First-principles data

Within PBE0-D3(BJ) on r2SCAN+rVV10 geometries, the reaction La-O + NH3 → La-NH2 + H-O of one molecule with one La-O bond in amorphous LaAlO3 (at one 2.28 Å bond picked for a low transition state, with the attacked La bonded to 6 O, and the leaving O to 3 La at angles of 103° and 114° to the bond) (remark: a learned potential made the glass; the attacked bond doesn't fully break) is found to have a computed Γ-point band gap of the cell at the transition state of 6.03 eV and a computed Γ-point band gap of the product supercell of 6.02 eV.
The reaction Si-N + H2S → Si-SH + H-N of one molecule with one Si-N bond in amorphous hydrogenated silicon carbonitride (a-SiCN:H) containing 39 at.% hydrogen (Si$_{36}$N$_{22}$C$_{28}$H$_{54}$ model) (at one 1.81 Å bond picked as typical, with the attacked Si bonded to 1 H, 1 N and 2 C, and the leaving N to 3 Si at angles of 109° and 123° to the bond) was studied in PBE0-D3(BJ) on r2SCAN+rVV10 geometries (remark: the glass is a bond-switching model), where its computed Γ-point band gap of the cell before the molecule is introduced equals 5.49 eV, its computed Γ-point band gap of the supercell in the pre-reaction complex equals 5.47 eV, its computed Γ-point band gap of the cell at the transition state equals 5.53 eV and its computed Γ-point band gap of the product supercell equals 5.60 eV.
Within r2SCAN+rVV10, the reaction Ga-O + H2O → Ga-OH + H-O of one molecule with one Ga-O bond in glassy Ga$_2$O$_3$ (at one 1.93 Å bond picked for a low transition state, with the attacked Ga bonded to 4 O, and the leaving O to 3 Ga at angles of 93° and 137° to the bond) (remark: a learned potential made the glass) is found to have a computed Γ-point band gap of the cell before the molecule is introduced of 2.53 eV.
The reaction Si-O + H2 → Si-H + H-O of one molecule with one Si-O bond in Si$_{32}$C$_{16}$O$_{48}$H$_{32}$ model of organosilicate glass (SiCOH) in which one bridge in four is CH$_2$ (at one 1.63 Å bond picked for a low transition state, with the attacked Si bonded to 3 O and 1 C, and the leaving O to 2 Si at an angle of 127° to the bond) was studied in PBE0-D3(BJ) on r2SCAN+rVV10 geometries (remark: the glass is a bond-switching model), where its computed Γ-point band gap of the cell before the molecule is introduced equals 7.17 eV, its computed Γ-point band gap of the supercell in the pre-reaction complex equals 7.21 eV and its computed Γ-point band gap of the product supercell equals 7.23 eV.